Calculations on Tl4PbSe4 (P21/c) with r²SCAN+rVV10 yield a ΔHf of -0.39 eV per atom. Calculations on Cu2MnSiS4 (Pmn21) with PBE yield a ΔHf of -0.51 eV per atom.